DFT results

| crystal | case | functional | shortest bond from adsorbate Co to surface Mo [Å] | shortest bond from adsorbate O to surface Mo [Å] | shortest bond from adsorbate C to surface Mo [Å] | shortest bond from adsorbate N to surface Mo [Å] | largest change in Co-N bond length on adsorption [Å] | largest change in N-O bond length on adsorption [Å] |
|---|---|---|---|---|---|---|---|---|
| Co(CO)3(NO) on an otherwise clean Mo(110) surface | coverage 0.89 per nm², intact | r2SCAN+rVV10 | 2.56 | 2.06 | 2.19 | 2.10 | 0.248 | 0.211 |